First-principles data

r2SCAN+SOC predicts that LuO4W [P2/c, No. 13] has a calculated band gap of 0.00 eV. GGA-PBEsol gives Ta2CSi [Pmn21] a calculated band gap of 0.00 eV.